InGaZnO4 (space group P2/m, No. 10), Hf(In)-v(In), Ga and Zn ordered in rows, charge -2, on the In site with 6 O at 2.15 to 2.21 Å and the In site with 6 O at 2.17 to 2.23 Å, atom: O with 1 Zn at 1.92 Å, 1 Hf at 1.97 Å and 1 In at 2.13 Å, 2.0 Å from the defect
functional: r2SCAN ΔSCF
remark: such values missed their lab check
O 1s XPS chemical shift vs. the equivalent site in the defect-free crystal: -0.95 eV
O 1s XPS chemical shift vs. the mean of all oxygen sites in the defect-free crystal: -1.19 eV
O 1s BE shift due to initial-state effects, relative to the same lattice site in the pristine bulk: -1.17 eV
final-state relaxation contribution to the O 1s BE shift from the perfect-lattice value at the same site: 0.22 eV

amorphous Ga2O3, O atom (neighbours Ga at 1.82 Å (which has 5 O), Ga at 1.84 Å (4 O), Ga at 1.89 Å (4 O); 3.07 Å from the defect) at an O vacancy (charge +2; the missing O was bonded to 3 Ga; nearest metals Ga at 2.2 Å, Ga at 2.4 Å, Ga at 2.7 Å, Ga at 3.4 Å and Ga at 3.5 Å)
functional: r2SCAN ΔSCF
remark: not checked against measurements; a learned potential made the glass; without the cell's charged background, about 0.2 eV higher per unit of positive charge
O 1s XPS binding energy shift vs. the mean over O atoms in the defect-free film: 0.37 eV

Al2O3 on Al0.25Ga0.75N(0001), O atom (bonded to 2 Al at 1.69 to 1.73 Å with an angle of 120°; 4.9 Å into the amorphous Al2O3 from the interface at the Ga face (0001) of Al0.25Ga0.75N) in a stack
functional: HSE06 ΔSCF
remark: atoms' shifts narrowly missed their lab check; one small model of the interface; the glass has partly ordered
O 1s BE shift (reference: mean peak position inside the amorphous Al2O3 film): -1.36 eV

amorphous HfO2 and amorphous SiO2 between TiN(001) electrodes with 1.7 more O per nm², O atom (bonded to 1 Si at 1.65 Å and 2 Hf at 2.12 to 2.35 Å; bonded to the added Si; 4.4 Å into the amorphous HfO2 from the electrode's outer plane) at Si on Hf's site (3.4 Å into the amorphous HfO2 from the electrode's outer plane) in a stack
functional: r2SCAN ΔSCF
remark: atoms' shifts narrowly missed their lab check; one small model of the interface; includes a wider rearrangement of the stack; the shift's zero is unsure by a few tenths of an eV
O 1s XPS chemical shift from the mean binding energy 3–5.5 Å from the metal electrode in defect-free amorphous HfO2: 0.52 eV

pristine monoclinic HfO2(001), O atom (in C5H7O2; bonded to C, and to 2 Hf of the surface) of reacted acetylacetone (enol) (split into C5H7O2 (on Hf) and H (on O)), coverage 0.95 × 10¹⁴ cm⁻²
functional: r2SCAN ΔSCF on r2SCAN+rVV10 geometries
remark: not checked against measurements; the surface is metastable, as it has a lower form; other products may be lower
core-level shift (CLS) of O 1s with respect to O bound to C in the free acetylacetone molecule: 1.04 eV
initial-state part of the O 1s shift (relative to O bonded to C in gaseous Hacac): 2.42 eV
final-state (screening) part of the O 1s shift (relative to O bonded to C in gaseous Hacac): -1.38 eV

amorphous Al2O3 on amorphous SiO2, O atom (bonded to 1 Si at 1.72 Å and 2 Al at 1.83 to 1.85 Å; 4.2 Å from the defect's centre; 1.3 Å into the amorphous Al2O3 from the interface) at an O vacancy with added F (charge -1; 1.1 Å into the amorphous Al2O3 from the interface) in a stack
functional: PBEsol ΔSCF on HSE06 geometries
remark: atoms' shifts narrowly missed their lab check; one small model of the interface; atoms move off their sites
O 1s BE shift (reference: mean peak position inside the amorphous Al2O3, defect absent): -0.45 eV
oxygen 1s chemical shift excluding final-state screening, referred to the average photoemission line inside the amorphous Al2O3 film without the defect: -0.43 eV
final-state shift ΔEFS(O 1s) vs. the mean line inside a-Al2O3 without the defect: -0.02 eV

orthorhombic Hf0.5Zr0.5O2 sandwiched between two TiN(111) electrodes with 5.6 extra O/nm², O atom (bonded to 3 Ti at 2.17 to 2.27 Å and 2 Zr at 2.18 to 2.43 Å; 3.3 Å from the defect's centre; 1.4 Å outside the electrode's outer plane that the polarization points away from) at Cl on O's site (1.6 Å into the orthorhombic Hf0.5Zr0.5O2 from the electrode's outer plane that the polarization points away from) in a stack
functional: LAK ΔSCF on r2SCAN geometries
remark: atoms' shifts narrowly missed their lab check; one small model of the interface; the oxide has a head-to-head domain wall
O 1s core-level shift relative to the same atom in the defect-free structure: 0.25 eV

SiO2 on (001)-oriented Si, O atom (bonded to 2 Si at 1.62 to 1.65 Å with an angle of 137°; 2.2 Å from the defect's centre; 1.9 Å into the amorphous SiO2 from the interface) at a Si dangling bond (backed by three O) with added Cl (charge 0; 2.9 Å into the amorphous SiO2 from the interface) in a stack
functional: PBEsol ΔSCF on HSE06 geometries
remark: atoms' shifts narrowly missed their lab check; one small model of the interface
O 1s core-level shift relative to the same atom in the defect-free structure: 0.30 eV
ΔEB^initial(O 1s) vs. the same atom without the defect: 0.30 eV
final-state term of ΔEB(O 1s) relative to the same atom in the defect-free model: 0.00 eV

a-HfO2/a-SiO2 stack (model 2), O atom (bonded to 3 Hf at 1.95 to 2.25 Å; 4.6 Å into the amorphous HfO2 from the interface) in a stack
functional: HSE06 ΔSCF
remark: atoms' shifts narrowly missed their lab check; one small model of the interface
O 1s BE shift (reference: mean peak position inside the amorphous HfO2 film): -0.31 eV

amorphous indium gallium oxide with an atomic In:Ga ratio of 3:1, O atom (neighbours In at 2.04 Å (which has 5 O), In at 2.11 Å (6 O), In at 2.12 Å (6 O); 2.55 Å from the defect) at an O vacancy holding one H (charge -1; as H on metal; the missing O was bonded to 1 In and 2 Ga; nearest metals Ga at 1.7 Å, Ga at 1.9 Å, In at 2.0 Å, In at 3.2 Å and Ga at 3.2 Å)
functional: r2SCAN ΔSCF
remark: not checked against measurements; a learned potential made the glass; it may ionize in a larger cell; metals trap two of the electrons, and in HSE06 such forms are almost never as stable as charge +1; without the cell's charged background, about 0.2 eV higher per unit of positive charge
O 1s XPS binding energy shift vs. the mean over O atoms in the defect-free film: -0.27 eV

amorphous In-Ga-Zn oxide (In:Ga:Zn = 1:1:2), O atom (neighbours Zn at 1.96 Å (which has 4 O), Zn at 2.04 Å (4 O), In at 2.15 Å (6 O), In at 2.15 Å (5 O)), defect-free, quenched sample 6
functional: LAK ΔSCF on r2SCAN geometries
remark: not checked against measurements; a learned potential made the glass
O 1s XPS binding energy shift vs. the mean over O atoms in the defect-free film: 0.02 eV

Al2O3/SiO2 gate stack on Si(001), O atom (bonded to 2 Si at 1.58 to 1.60 Å with an angle of 134°; 0.3 Å into the amorphous Al2O3 from the SiO2/Al2O3 interface nearest the channel's upper face) in a stack
functional: HSE06 ΔSCF
remark: atoms' shifts narrowly missed their lab check; one small model of the interface; includes this model's interface dipole
O 1s core-level shift relative to the mean binding energy inside the amorphous SiO2 on the channel's top face: 0.66 eV

amorphous indium zinc oxide with an atomic In:Zn ratio of 1:3, O atom (of a hydroxyl; neighbours Zn at 2.01 Å (which has 4 O), Zn at 2.23 Å (4 O), Zn at 2.32 Å (4 O), In at 2.47 Å (6 O); H at 0.989 Å; 0.99 Å from the defect) at an O vacancy holding two H (charge +2; as one H on metal and a hydroxyl; the missing O was bonded to 2 In and 2 Zn; nearest metals Zn at 1.8 Å, Zn at 2.3 Å, In at 2.5 Å, In at 2.6 Å and Zn at 2.8 Å)
functional: r2SCAN ΔSCF
remark: a learned potential made the glass; without the cell's charged background, about 0.2 eV higher per unit of positive charge
O 1s XPS binding energy shift vs. the mean over O atoms in the defect-free film: 1.46 eV

non-crystalline Al2O3 layer over a non-crystalline InGaZn4O7 underlayer, O atom (bonded to 4 Zn at 1.91 to 2.10 Å; 6.5 Å into the amorphous InGaZn4O7 from the interface) in a stack
functional: r2SCAN ΔSCF on HSE06 geometries
remark: atoms' shifts narrowly missed their lab check; one small model of the interface
O 1s BE shift (reference: mean peak position inside the amorphous InGaZn4O7 film): 0.15 eV

sapphire (Al2O3), point defect Si(Al), charge -1, atom: O with 1 Si at 1.72 Å and 3 Al at 1.94 to 2.06 Å, 1.7 Å from the defect
functional: r2SCAN ΔSCF
remark: such values missed their lab check
O 1s core-level shift relative to the perfect crystal: 0.24 eV
initial-state O 1s binding-energy shift with respect to the pristine crystal: 0.57 eV
final-state term of the O 1s CLS (referenced to the defect-free bulk): -0.33 eV

(100) surface of Si0.5Ge0.5 with each dimer capped by OH at silicon and H at germanium, the groups alternating sides along the row, O atom (in O2; bonded to O, and to Si of the surface; one of 2 alike) of reacted O2 (inserted into a surface Si-Si bond), coverage 0.82 × 10¹⁴ cm⁻²
functional: r2SCAN ΔSCF on r2SCAN+rVV10 geometries
remark: not checked against measurements; one random arrangement of the alloy; other products may be lower; less sure, as electrons probably drifted into a level that the hole pulls down
O 1s core-level shift with respect to O bound to 2 H atoms in gaseous H2O: -3.86 eV
final-state effect on the O 1s core-electron binding energy shift from O bonded to 2 H in gaseous H2O: -5.12 eV

amorphous indium zinc oxide with an atomic In:Zn ratio of 5:1, O atom (neighbours In at 2.05 Å (which has 5 O), In at 2.06 Å (5 O), In at 2.14 Å (5 O)), defect-free, melt-quenched sample 2
functional: HSE06 ΔSCF on r2SCAN geometries
remark: not checked against measurements; a learned potential made the glass
O 1s XPS binding energy shift vs. the mean over O atoms in the defect-free film: -0.21 eV

adsorbate-free W (110) facet, O atom (bonded to 3 W of the surface) of reacted acetic acid (split into C2H4O (on W) and O (on W)), coverage 0.88 × 10¹⁴ cm⁻²
functional: PBEsol ΔSCF on r2SCAN+rVV10 geometries
remark: not checked against measurements; other products may be lower
O 1s binding energy shift relative to O bonded to C in gas-phase AcOH (work function of the adsorbate-free surface added): -2.59 eV

HfO2/SiO2 gate stack on Si(110), O atom (bonded to 1 Si at 1.60 Å and 1 Hf at 1.95 Å with an angle of 172°; 1.6 Å into the amorphous HfO2 from the SiO2/HfO2 interface nearest the channel's lower face) in a stack
functional: PBEsol ΔSCF on HSE06 geometries
remark: atoms' shifts narrowly missed their lab check; one small model of the interface; includes this model's interface dipole
O 1s core-level shift relative to the mean binding energy inside the amorphous SiO2 on the channel's top face: -1.20 eV
initial-state part of ΔEB(O 1s) w.r.t. the mean EB of interior sites in the amorphous SiO2 atop the channel: -0.62 eV
final-state contribution to the O 1s core-level shift relative to the mean line inside the amorphous SiO2 on the upper face of the channel: -0.58 eV

Cl/Si(100)-(2×1) (1 ML, one Cl per dimer atom), O atom (in C7H6O; bonded to C, and to Si of the surface) of reacted benzaldehyde (inserted into a surface Si-Si bond), coverage 0.85 × 10¹⁴ cm⁻²
functional: r2SCAN ΔSCF on r2SCAN+rVV10 geometries
remark: not checked against measurements; other products may be lower
core-level O 1s binding-energy shift (relative to O bonded to C in gaseous benzaldehyde): -0.12 eV
initial-state part of the O 1s shift (relative to O bonded to C in gaseous benzaldehyde): 1.77 eV
final-state (screening) part of the O 1s shift (relative to O bonded to C in gaseous benzaldehyde): -1.89 eV

Al2O3 on (001)-oriented Si, O atom (bonded to 1 Si at 1.66 Å and 2 Al at 1.93 to 1.97 Å; 0.9 Å into the amorphous Al2O3 from the interface) in a stack
functional: HSE06 ΔSCF
remark: atoms' shifts narrowly missed their lab check; one small model of the interface
O 1s BE shift (reference: mean peak position inside the amorphous Al2O3 film): -0.29 eV

amorphous SiO2 with 4.1 Si-CH3 groups/nm², O atom (bonded to C and Hf, and to Si of the surface) of intact adsorbed Hf(OMe)4, coverage 0.69 × 10¹⁴ cm⁻²
functional: HSE06 ΔSCF on r2SCAN+rVV10 geometries
remark: not checked against measurements; one small patch, and a learned potential made the glass
O 1s core-level shift (CLS) from the O with bonded neighbors C and Hf in an isolated Hf(OMe)4 molecule: 0.93 eV

2H-WSe2 (space group P63/mmc), Cl on Se's site next to O on Se's site, 2H polytype, at the measured lattice, charge +1, atom: O with 3 W at 2.06 to 2.07 Å, part of the defect
functional: r2SCAN ΔSCF
remark: such values missed their lab check
O 1s XPS chemical shift vs. O on the Se site (q = 0): 0.60 eV
initial-state term of ΔEB(O 1s) (reference: O on the Se site, defect charge 0): 0.56 eV
final-state component of the O 1s CLS (vs. O_Se with q = 0): 0.04 eV

non-crystalline HfO2 layer over a non-crystalline Al2O3 underlayer, O atom (bonded to 3 Al at 1.79 to 1.96 Å and 1 Hf at 2.39 Å; 1.9 Å into the amorphous Al2O3 from the interface) in a stack
functional: r2SCAN ΔSCF on HSE06 geometries
remark: atoms' shifts narrowly missed their lab check; one small model of the interface; the band offset between the layers probably has the wrong sign
O 1s BE shift (reference: mean peak position inside the amorphous HfO2 film): 1.28 eV